crystal  case  theory  remark  average net atomic charge (Bader) per O atom bonded to it before the recoil is applied [e]
non-crystalline HfO₂ bearing 6.7 OH nm⁻², then with Cl in place of OH at 5.0 nm⁻²  recoil ejection of HfCl from the surface, outward-normal kick to the whole HfCl group, 3 Hf-O and 2 Hf-Cl bonds to the surface, Hf 2.36 Å below the highest atom, 1.19 nm² cell, 0 K  r2SCAN  a learned potential made the glass  -1.28